Relaxed structures from a DFT study of interstitial O at the As core of the Frank partial of vacancy type in GaAs (F-43m)

They can include metastable forms and reference structures, such as a clean host or a free molecule. Learned potentials proposed many of the starting structures, and made any amorphous part.

The defect in the dipole's cell (As308Ga308O, charge +1, net moment 1 μB), relaxed in r2SCAN:
617
Lattice="21.3215 -21.2769 -1.8854 20.0624 21.2769 1.9412 0 0 16.0337" pbc="T T T"
Ga 10.261 -3.676 -0.06
Ga 23.959 -14.337 0.047
As 23.993 -11.874 0.04
Ga 26.323 -11.055 0.006
As 26.305 -8.592 0.026
As 19.382 -8.493 0.047
Ga 21.706 -7.754 0.043
Ga 28.545 -7.606 0.002
Ga 14.82 -7.413 0.041
As 33.074 -7.434 0.035
Ga 7.858 -6.671 0.036
As 21.708 -5.307 0.041
As 28.509 -5.199 0.024
As 14.852 -4.986 0.034
Ga 24.011 -4.547 0.034
As 7.896 -4.206 0.023
Ga 30.55 -3.87 0.037
Ga 3.338 -2.983 0.028
As 24.098 -2.111 0.03
Ga 29.535 -1.69 0.036
Ga 26.361 -1.223 0.017
Ga 12.663 -0.797 0.025
As 3.472 -0.501 0.045
As 37.708 -0.344 0.046
As 19.108 -18.334 0.088
Ga 21.494 -17.574 0.09
As 21.597 -15.112 0.065
Ga 16.951 -14.093 0.066
As 17.006 -11.627 0.053
Ga 19.353 -10.944 0.054
Ga 12.434 -10.415 0.068
As 12.449 -7.962 0.074
Ga 35.275 -6.24 0.055
Ga 17.194 -4.343 0.055
As 35.279 -3.718 0.051
Ga 37.637 -2.839 0.055
As 17.252 -1.923 0.073
Ga 19.567 -1.178 0.061
Ga 10.887 3.171 0.651
As 12.728 1.514 0.864
Ga 9.59 7.435 1.84
As 9.596 9.954 1.831
As 7.429 6.113 1.924
As 14.042 7.669 1.938
Ga 11.697 11.35 1.923
As 25.143 -15.152 2.049
Ga 27.495 -14.306 2.011
As 27.506 -11.803 2.022
Ga 22.83 -11.043 2.046
Ga 29.729 -10.646 1.968
As 22.846 -8.584 2.047
As 29.778 -8.173 2.01
Ga 25.16 -7.772 2.032
As 8.958 -7.587 2.047
Ga 11.308 -6.993 2.05
Ga 31.894 -6.767 2.037
As 25.15 -5.318 2.039
As 11.32 -4.51 2.045
Ga 27.406 -4.38 2.025
As 31.887 -4.257 2.04
Ga 13.736 -4.183 2.046
As 4.483 -3.867 2.03
Ga 6.867 -3.23 2.038
Ga 34.053 -2.92 2.047
As 27.715 -1.948 2.031
As 13.721 -1.792 2.026
Ga 23.002 -1.255 2.044
As 7.121 -0.732 2.04
As 34.063 -0.295 2.039
Ga 4.788 0.288 2.016
Ga 38.945 0.463 2.049
Ga 31.87 0.999 2.028
As 23.01 1.173 2.045
Ga 25.312 1.952 2.034
As 4.988 2.789 2.007
Ga 7.411 3.537 2.025
As 32.157 3.48 2.019
Ga 34.542 4.037 2.019
As 25.304 4.359 2.022
Ga 27.65 4.924 2.018
Ga 20.833 5.307 2.031
As 34.657 6.522 2.006
As 27.73 7.355 2.002
As 20.852 7.743 2
Ga 30.109 7.856 2.003
Ga 23.168 8.477 1.999
Ga 16.303 8.588 1.976
As 30.129 10.311 1.993
As 23.189 10.917 1.982
As 16.307 11.034 1.958
Ga 25.529 11.589 1.986
Ga 18.614 11.867 1.968
As 25.556 14.033 1.973
As 18.633 14.323 1.956
Ga 20.972 15.096 1.964
As 21.032 17.556 1.956
As 22.687 -18.406 2.095
Ga 17.938 -17.478 2.089
As 18.069 -14.999 2.073
Ga 20.432 -14.268 2.068
As 20.489 -11.805 2.059
As 13.554 -11.341 2.063
Ga 15.908 -10.725 2.065
As 15.93 -8.278 2.06
Ga 18.276 -7.63 2.058
As 18.301 -5.193 2.059
Ga 20.615 -4.46 2.053
As 20.695 -2.023 2.053
Ga 16.09 -1.1 2.057
As 16.271 1.302 2.069
Ga 18.544 2.098 2.056
As 18.537 4.528 2.054
Ga 13.863 5.264 2.164
As 11.446 4.703 2.57
As 12.781 1.439 3.369
As 10.847 6.955 3.842
Ga 12.867 8.338 3.937
As 12.905 10.762 3.945
As 15.153 14.276 3.947
As 17.5 17.609 3.947
As 19.96 20.879 3.946
Ga 26.299 -11.048 4.032
As 26.297 -8.587 4.038
As 12.453 -7.949 4.033
Ga 28.53 -7.59 4.013
As 28.503 -5.188 4.028
Ga 30.549 -3.869 4.039
Ga 3.342 -2.972 4.024
As 17.256 -1.914 4.045
Ga 29.533 -1.691 4.014
Ga 19.57 -1.173 4.045
Ga 26.359 -1.231 4.049
As 3.485 -0.487 3.998
Ga 1.152 0.399 3.991
As 30.53 0.504 4.038
Ga 35.357 0.526 4.034
Ga 21.882 2.017 4.043
Ga 15.085 2.124 3.994
As 35.619 3.056 4.028
Ga 3.759 3.649 3.984
As 28.734 4.114 4.043
As 21.921 4.451 4.037
Ga 31.123 4.477 4.036
Ga 24.229 5.191 4.042
Ga 17.421 5.361 4.048
As 31.215 6.933 4.013
Ga 33.579 7.478 4.014
As 24.279 7.619 4.002
As 17.431 7.789 3.989
Ga 26.619 8.268 3.986
Ga 19.735 8.589 3.999
As 26.645 10.699 3.983
As 19.749 11.034 3.977
Ga 29.02 11.232 3.994
Ga 15.141 11.805 3.959
Ga 22.076 11.788 3.983
As 22.111 14.242 3.971
Ga 24.463 14.942 3.98
Ga 17.469 15.142 3.957
Ga 19.866 18.402 3.955
As 19.109 -18.335 4.094
Ga 21.494 -17.576 4.096
As 21.592 -15.113 4.074
Ga 23.951 -14.339 4.059
Ga 16.951 -14.096 4.079
As 23.98 -11.876 4.053
As 17.009 -11.629 4.076
Ga 19.358 -10.944 4.069
Ga 12.442 -10.403 4.051
As 19.383 -8.493 4.069
Ga 21.71 -7.756 4.059
Ga 14.822 -7.396 4.072
As 33.07 -7.432 4.05
Ga 7.857 -6.667 4.054
Ga 35.274 -6.243 4.06
As 21.709 -5.308 4.063
As 14.849 -4.965 4.075
Ga 24.014 -4.551 4.051
Ga 17.195 -4.336 4.062
As 7.893 -4.198 4.061
Ga 10.259 -3.68 4.146
As 35.277 -3.719 4.05
Ga 37.634 -2.84 4.061
As 24.095 -2.115 4.059
Ga 12.693 -0.877 4.051
As 37.705 -0.345 4.05
Ga 8.223 0.069 4.132
As 26.388 1.15 4.058
As 19.586 1.26 4.076
As 8.567 2.563 4.075
As 15.144 4.516 4.074
Ga 11.056 2.995 4.237
As 10.333 -1.254 4.762
Ga 28.607 1.826 4.803
Ga 9.497 7.469 5.814
As 7.347 6.168 5.909
As 13.995 7.536 5.949
As 9.568 9.977 5.876
Ga 11.682 11.357 5.938
Ga 27.476 -14.3 6.043
As 27.494 -11.795 6.044
Ga 29.695 -10.599 5.995
As 29.767 -8.136 6.022
Ga 31.89 -6.746 6.047
Ga 27.415 -4.386 6.044
As 31.883 -4.238 6.048
As 4.461 -3.86 6.034
As 27.74 -1.954 6.043
As 13.871 -1.613 6.042
As 34.125 -0.323 6.047
Ga 4.655 0.333 6.019
Ga 31.93 0.878 6.038
As 4.95 2.819 5.994
As 32.156 3.416 6.028
Ga 7.363 3.619 6.015
Ga 34.529 4.027 6.031
As 25.337 4.34 6.033
Ga 27.67 5.056 6.025
Ga 20.818 5.3 6.038
As 34.657 6.514 6.021
As 27.716 7.452 6.01
As 20.863 7.74 5.996
Ga 30.112 7.875 6.011
Ga 16.257 8.531 5.99
Ga 23.177 8.48 6.001
As 30.138 10.326 6.002
As 23.193 10.919 5.988
As 16.286 10.992 5.965
Ga 25.538 11.572 5.994
Ga 18.597 11.849 5.977
As 25.56 14.023 5.986
As 18.626 14.311 5.963
Ga 20.968 15.093 5.971
As 21.034 17.556 5.959
As 22.683 -18.404 6.105
Ga 17.94 -17.481 6.097
As 25.13 -15.147 6.073
As 18.07 -15.002 6.084
Ga 20.431 -14.271 6.079
As 20.494 -11.808 6.073
As 13.545 -11.313 6.071
Ga 22.834 -11.045 6.066
Ga 15.903 -10.712 6.082
As 22.852 -8.586 6.061
As 15.92 -8.26 6.09
Ga 25.166 -7.774 6.052
As 8.976 -7.592 6.054
Ga 18.268 -7.615 6.075
Ga 11.357 -7.106 6.061
As 25.158 -5.321 6.053
As 18.279 -5.175 6.083
As 11.406 -4.677 6.061
Ga 20.598 -4.453 6.068
Ga 13.747 -4.049 6.069
Ga 6.825 -3.19 6.055
Ga 34.067 -2.931 6.055
As 20.642 -2.016 6.077
Ga 22.961 -1.259 6.061
Ga 16.212 -1.041 6.058
As 6.908 -0.657 6.073
Ga 38.954 0.462 6.054
As 22.92 1.17 6.069
As 16.12 1.365 6.075
Ga 25.206 1.912 6.051
Ga 18.436 2.116 6.059
As 18.516 4.543 6.061
Ga 13.998 5.093 6.128
As 12.039 3.519 6.473
As 10.359 -1.209 7.282
Ga 28.611 1.832 7.275
As 10.67 6.929 7.83
Ga 12.671 -0.514 7.868
Ga 8.323 0.186 7.942
Ga 12.835 8.233 7.94
As 12.877 10.69 7.938
As 7.91 -4.186 8.034
Ga 10.268 -3.631 7.958
Ga 3.347 -2.962 8.039
Ga 26.361 -1.226 8.038
As 3.487 -0.476 8.047
Ga 1.152 0.4 8.027
As 30.532 0.506 8.038
As 26.396 1.154 8.035
As 8.549 2.832 8.049
As 35.621 3.053 8.035
Ga 3.751 3.656 7.992
As 28.737 4.125 8.013
As 21.91 4.453 8.047
Ga 31.127 4.481 8.017
Ga 24.221 5.189 8.019
As 31.218 6.938 8.015
Ga 33.579 7.497 8.019
As 24.275 7.618 8.011
As 17.471 7.811 7.983
Ga 26.616 8.265 8.03
Ga 19.767 8.603 7.992
As 26.644 10.697 8.009
As 19.762 11.045 7.981
Ga 29.017 11.232 8.005
Ga 15.117 11.776 7.959
Ga 22.086 11.796 7.989
As 22.113 14.248 7.978
As 15.142 14.259 7.953
Ga 24.462 14.948 7.982
Ga 17.463 15.136 7.963
As 17.5 17.607 7.953
Ga 19.872 18.405 7.961
As 19.986 20.883 7.951
As 19.108 -18.336 8.104
Ga 21.493 -17.575 8.107
As 21.588 -15.113 8.087
Ga 23.943 -14.337 8.08
Ga 16.955 -14.096 8.088
As 23.99 -11.875 8.074
As 17.012 -11.63 8.081
Ga 26.318 -11.051 8.074
Ga 19.359 -10.943 8.076
Ga 12.439 -10.401 8.086
As 26.304 -8.59 8.059
As 19.387 -8.492 8.073
As 12.449 -7.943 8.095
Ga 21.712 -7.754 8.066
Ga 28.54 -7.6 8.051
As 33.068 -7.429 8.051
Ga 14.803 -7.336 8.089
Ga 7.869 -6.656 8.05
Ga 35.272 -6.242 8.068
As 21.711 -5.307 8.066
As 28.509 -5.194 8.051
As 14.813 -4.88 8.109
Ga 24.015 -4.549 8.057
Ga 17.171 -4.294 8.085
Ga 30.549 -3.865 8.056
As 35.278 -3.718 8.065
Ga 37.635 -2.84 8.069
As 24.097 -2.112 8.056
As 17.201 -1.867 8.121
Ga 29.534 -1.688 8.052
Ga 19.529 -1.154 8.092
As 37.708 -0.345 8.061
Ga 35.359 0.525 8.058
As 19.509 1.279 8.093
Ga 21.826 2.021 8.076
Ga 15.026 2.143 8.13
As 15.192 4.539 8.148
Ga 17.45 5.392 8.081
Ga 10.579 4.461 8.198
As 12.621 1.889 8.282
Ga 9.432 7.624 9.775
As 7.354 6.185 9.947
As 14.109 7.677 9.934
As 9.519 10.07 9.919
Ga 11.688 11.36 9.931
As 4.498 -3.846 10.039
Ga 6.884 -3.191 10.035
As 7.157 -0.677 10.015
Ga 4.799 0.304 10.025
Ga 31.874 0.999 10.045
Ga 25.295 1.955 10.047
As 4.934 2.809 10.015
As 32.16 3.48 10.036
Ga 7.312 3.609 10.022
Ga 34.545 4.037 10.037
As 25.299 4.361 10.041
Ga 27.647 4.927 10.036
As 34.66 6.522 10.024
As 27.731 7.36 10.02
As 20.862 7.748 10.007
Ga 30.111 7.861 10.021
Ga 23.176 8.481 10.012
Ga 16.359 8.612 9.979
As 30.134 10.318 10.011
As 23.197 10.924 9.996
As 16.318 11.049 9.967
Ga 25.537 11.598 10.001
Ga 18.626 11.879 9.981
As 25.566 14.045 9.988
As 18.64 14.333 9.97
Ga 20.98 15.108 9.979
As 21.04 17.567 9.97
As 22.678 -18.409 10.118
Ga 17.941 -17.484 10.108
As 25.128 -15.157 10.086
As 18.071 -15.006 10.094
Ga 20.432 -14.273 10.094
Ga 27.468 -14.3 10.05
As 20.491 -11.81 10.081
As 27.53 -11.8 10.082
As 13.555 -11.334 10.078
Ga 22.829 -11.046 10.076
Ga 15.905 -10.709 10.079
Ga 29.777 -10.635 10.145
As 22.851 -8.587 10.07
As 15.926 -8.253 10.074
As 29.779 -8.16 10.058
Ga 25.164 -7.773 10.065
As 8.97 -7.566 10.062
Ga 18.273 -7.61 10.074
Ga 11.32 -6.954 10.066
Ga 31.889 -6.756 10.06
As 25.155 -5.32 10.061
As 18.288 -5.17 10.075
As 11.315 -4.46 10.063
Ga 20.606 -4.449 10.069
Ga 27.409 -4.378 10.053
As 31.887 -4.248 10.056
Ga 13.675 -3.898 10.081
Ga 34.054 -2.917 10.062
As 20.674 -2.01 10.072
As 27.721 -1.948 10.051
As 13.562 -1.421 10.075
Ga 22.986 -1.249 10.062
Ga 16.004 -1.004 10.101
As 34.067 -0.294 10.054
Ga 38.947 0.463 10.063
As 22.985 1.18 10.058
Ga 18.397 2.117 10.112
As 18.527 4.545 10.086
Ga 14.006 5.286 10.132
Ga 20.828 5.309 10.057
As 16.073 1.393 10.185
As 11.596 4.739 10.501
As 10.91 6.91 11.557
Ga 12.942 8.356 11.915
As 12.45 -7.936 12.044
As 14.816 -4.882 12.045
Ga 3.345 -2.973 12.035
Ga 29.538 -1.69 12.034
As 3.485 -0.492 12
Ga 1.152 0.395 12.005
As 8.47 2.556 12.017
As 35.621 3.055 12.045
Ga 3.745 3.642 12.018
As 31.218 6.937 12.03
Ga 33.582 7.482 12.03
As 24.279 7.625 12.02
As 17.47 7.811 12
Ga 26.621 8.276 12.003
Ga 19.768 8.602 12.009
As 26.652 10.71 12
As 12.89 10.778 11.954
As 19.764 11.049 11.991
Ga 29.028 11.249 12.01
Ga 15.139 11.806 11.964
Ga 22.089 11.801 11.996
As 15.153 14.278 11.959
As 22.124 14.256 11.985
Ga 24.476 14.959 11.993
Ga 17.471 15.146 11.97
As 17.501 17.612 11.962
Ga 19.868 18.405 11.969
As 19.963 20.881 11.958
As 19.111 -18.337 12.117
Ga 21.498 -17.58 12.124
As 21.595 -15.118 12.101
Ga 23.954 -14.343 12.096
Ga 16.949 -14.101 12.093
As 23.982 -11.879 12.081
As 17.008 -11.634 12.08
Ga 26.305 -11.06 12.071
Ga 19.354 -10.944 12.082
Ga 12.444 -10.393 12.065
As 26.305 -8.593 12.067
As 19.384 -8.493 12.075
Ga 21.708 -7.754 12.071
Ga 28.537 -7.585 12.056
As 33.082 -7.414 12.059
Ga 14.804 -7.336 12.059
Ga 7.856 -6.66 12.066
Ga 35.279 -6.233 12.074
As 21.71 -5.307 12.07
As 28.503 -5.184 12.058
Ga 24.013 -4.547 12.064
Ga 17.175 -4.302 12.073
As 7.887 -4.192 12.065
Ga 30.553 -3.87 12.061
As 35.281 -3.713 12.065
Ga 37.638 -2.836 12.077
As 24.097 -2.111 12.066
As 17.209 -1.879 12.057
Ga 19.535 -1.158 12.06
Ga 26.361 -1.226 12.062
As 37.709 -0.342 12.067
Ga 8.215 0.052 12.147
As 30.535 0.504 12.053
Ga 35.359 0.525 12.051
As 26.395 1.154 12.061
As 19.544 1.275 12.086
Ga 21.851 2.023 12.052
As 28.738 4.119 12.058
As 15.131 4.55 12.134
As 21.915 4.457 12.063
Ga 31.126 4.48 12.052
Ga 24.225 5.195 12.062
Ga 17.421 5.383 12.084
Ga 10.252 -3.672 12.168
Ga 12.6 -0.526 12.25
Ga 14.865 2.168 12.209
Ga 10.861 3.212 12.286
As 10.305 -1.263 12.806
Ga 28.612 1.829 12.812
As 12.629 1.748 13.111
Ga 9.697 6.455 13.627
O 10.521 4.571 13.691
Ga 29.814 -10.673 13.918
As 7.307 5.996 13.911
As 14.107 7.72 13.95
As 9.744 9.788 13.886
Ga 11.62 11.38 13.94
As 27.557 -11.818 14.044
As 29.793 -8.188 14.037
Ga 4.623 0.289 14.045
As 4.926 2.758 14.027
As 32.157 3.416 14.044
Ga 7.337 3.487 14.011
Ga 34.529 4.027 14.047
As 25.343 4.344 14.047
Ga 27.675 5.061 14.04
As 34.655 6.514 14.037
As 27.717 7.457 14.027
As 20.861 7.743 14.022
Ga 30.114 7.881 14.027
Ga 23.177 8.482 14.023
Ga 16.363 8.628 13.996
As 30.14 10.334 14.017
As 23.193 10.921 14.005
As 16.321 11.063 13.979
Ga 25.537 11.575 14.01
Ga 18.628 11.884 13.991
As 25.559 14.026 14.001
As 18.641 14.337 13.979
Ga 20.979 15.106 13.985
As 21.039 17.564 13.974
As 22.696 -18.408 14.133
Ga 17.937 -17.482 14.115
As 25.175 -15.158 14.088
As 18.067 -15.003 14.1
Ga 20.428 -14.271 14.097
Ga 27.548 -14.325 14.077
As 20.487 -11.808 14.086
As 13.543 -11.314 14.083
Ga 22.824 -11.042 14.079
Ga 15.9 -10.717 14.076
As 22.849 -8.584 14.074
As 15.92 -8.266 14.057
Ga 25.161 -7.768 14.063
As 8.971 -7.591 14.069
Ga 18.267 -7.621 14.075
Ga 11.355 -7.112 14.079
Ga 31.89 -6.76 14.06
As 25.155 -5.316 14.066
As 18.282 -5.183 14.07
As 11.408 -4.689 14.071
Ga 20.599 -4.457 14.07
Ga 27.411 -4.375 14.062
As 31.887 -4.247 14.068
Ga 13.75 -4.05 14.086
As 4.446 -3.877 14.051
Ga 6.809 -3.223 14.063
Ga 34.068 -2.934 14.072
As 20.648 -2.02 14.067
As 27.741 -1.946 14.059
As 13.845 -1.62 14.085
Ga 22.965 -1.258 14.064
Ga 16.188 -1.046 14.106
As 6.871 -0.707 14.066
As 34.127 -0.325 14.063
Ga 38.956 0.46 14.073
Ga 31.933 0.878 14.054
As 22.935 1.17 14.057
As 16.139 1.364 14.145
Ga 25.218 1.916 14.051
Ga 18.451 2.113 14.107
As 18.502 4.543 14.097
Ga 20.809 5.304 14.065
Ga 14.085 5.335 14.155
As 11.779 4.739 15
As 10.322 -1.25 15.332
Ga 28.612 1.83 15.284
As 10.883 6.957 15.742
Ga 12.924 8.387 15.926
As 12.899 10.801 15.937
Ga 8.228 0.051 15.984
As 26.397 1.157 16.045
Ga 3.775 3.641 16.028
As 28.738 4.123 16.027
Ga 31.127 4.481 16.032
Ga 24.229 5.192 16.034
As 31.217 6.938 16.03
Ga 33.577 7.496 16.034
As 24.274 7.62 16.031
As 17.45 7.799 16.019
Ga 26.615 8.266 16.048
Ga 19.751 8.591 16.022
As 26.642 10.697 16.025
As 19.753 11.037 16
Ga 29.014 11.233 16.021
Ga 15.146 11.818 15.983
Ga 22.078 11.787 16.008
As 22.105 14.239 15.995
As 15.156 14.289 15.97
Ga 24.452 14.935 15.999
Ga 17.475 15.151 15.982
As 17.506 17.617 15.971
Ga 19.877 18.408 15.979
As 19.99 20.884 15.969
Ga 1.149 0.397 16.05
As 30.532 0.505 16.052
Ga 35.358 0.523 16.076
As 19.598 1.254 16.08
Ga 21.89 2.017 16.079
As 8.534 2.561 16.061
As 35.619 3.052 16.052
As 21.922 4.451 16.06
Ga 17.401 5.369 16.111
Ga 15.055 2.14 16.194
As 15.097 4.543 16.2
